Computed values

Calculations on the reaction La-O + H2O → La-OH + H-O of one molecule with one La-O bond in amorphous La2O3 (at one 2.39 Å bond picked for a low product, with the attacked La bonded to 6 O, and the leaving O to 3 La at angles of 105° and 106° to the bond, in the product) with r²SCAN+rVV10 (remark: a learned potential made the glass; other bonds change too; the molecule falls apart with no barrier; the attacked bond doesn't fully break) yield an interatomic distance from the attacked La center to the leaving-group O of 2.65 Å, a La–O distance (attacked atom to the molecule's O) of 2.61 Å, an O–H distance (O from the molecule, H the transferred atom) of 2.56 Å and a distance between the leaving O and the transferred H of 0.99 Å.